Simulation summary

Crystal & Space group & Case & Method & Remark & Result \\
\hline
Ge2Si10H3 & - & sheet, with Cl for the outermost H & sX-LDA & - & calculated band gap 0.84 eV \\
ZnReF6 & R-3 & (11-20) surface, 5.2 Å film & HISS & doubtful: it includes the strain energy of another functional's geometry & surface energy γ 0.80 J m-2 \\
rhombohedral Rh$_4$NiSi$_2$ & R$\bar{3}$m & (10$\bar{1}$1) surface plane, 10.3 Å thick film & DFT-PBEsol & - & electronic density of states near the Fermi level (within about 0.2 eV) 0.890 states/eV per atom; spin polarization ratio near the Fermi energy -22.12 %; largest local magnetic moment (spin contribution) 0.469 μB \\
tetragonal Au$_3$Ag & I4/mmm & (100) surface plane, 6.1 Å thick film & DFT-r2SCAN & doubtful & work function φ 4.86 eV \\
tetragonal Ti$_4$NbGa$_3$ & I4/mmm & (100) surface plane, 10.9 Å thick film & DFT-HSE06 & - & work function φ 4.58 eV \\
tetragonal SrAuCuSi$_2$ & I$\bar{4}$m2 & - & DFT-HSE06 & - & electronic density of states near the Fermi level (within about 0.2 eV) 0.260 states/eV per atom \\
tetragonal TaTi$_3$Mo$_2$ & P4/mmm & - & DFT-PBEsol & - & electronic density of states near the Fermi level (within about 0.4 eV) 1.436 states/eV per atom; VRH shear modulus G 37.50 GPa; Young's modulus (Voigt–Reuss–Hill average) 104.5 GPa; elastic modulus C$_{11}$ 261.7 GPa; elastic modulus C$_{12}$ 121.5 GPa; elastic modulus C$_{13}$ 122.1 GPa \\
FeNiB & Pmma & - & DFT-r2SCAN & - & a 9.610 Å; b-axis lattice constant 3.007 Å; unit cell dimension c 5.625 Å \\
tetragonal Ba$_2$CuO$_2$F$_2$ & I4/mmm & neutral Cu vacancy ($\mathrm{V_{Cu}}$), 35-atom supercell & PBEsol+DMFT & - & largest lasting magnetic moment of any d shell in the paramagnetic regime 0.216 μB; largest instantaneous d-electron local moment 0.824 μB \\
L10 TaIr & - & neutral Ta vacancy ($\mathrm{V_{Ta}}$), 32-atom supercell & DFT-r2SCAN & - & electronic density of states near the Fermi level (within about 0.4 eV) 0.678 states/eV per atom \\
orthorhombic Ti$_5$MnPt$_6$ & Immm & (001) surface plane, 5.9 Å thick film & DFT-PBEsol & doubtful & electronic density of states near the Fermi level (within about 0.2 eV) 1.042 states/eV per atom; spin polarization ratio near the Fermi energy -6.22 %; largest local magnetic moment (spin contribution) 2.416 μB \\
monoclinic TaWS$_3$Te & Cm & sheet, 2 monolayers & HSE06+D3(BJ) & - & calculated band gap 0.00 eV \\